DFT results

Task: estimate the r2SCAN with HSE06 band edges result for a calcium vacancy defect (Vac_Ca) in cotunnite-type calcium fluoride (in the growth limit that most favours this defect).
Answer: formation energy with Fermi level in mid gap -2.83 eV

Task: estimate the r2SCAN+rVV10 with HSE06 band edges result for a hydrogen interstitial (H_i) in ordered CdSe0.5S0.5 [P-4m2] (in the growth limit that most favours this defect) (remark: further charges may be stable).
Answer: formation energy with Fermi level in mid gap 1.18 eV

Task: estimate the r2SCAN+rVV10 with HSE06 band edges result for the fluorine self-interstitial (F_i) in RhSF [P3m1] (in the growth limit that most favours this defect).
Answer: formation energy with Fermi level in mid gap 1.28 eV

Q: What does r2SCAN with HSE06 band edges give for a silicon atom occupying a boron lattice site (Si_B) in Pb6B10O21 [P-1] (Wyckoff position 2i (0.44, 0.57, 0.8), at the chemical potential limit that most favours the defect)?
A: The formation energy with Fermi level in mid gap is 0.84 eV.